Calculated properties

| formula | space group | functional | remark | static dielectric constant ε_0 |
|---|---|---|---|---|
| KH3N3C3O3Cl | R3m | PBEsol | doubtful: it relaxed to a cell whose proportions differ from the given one's by over 8% | 5 |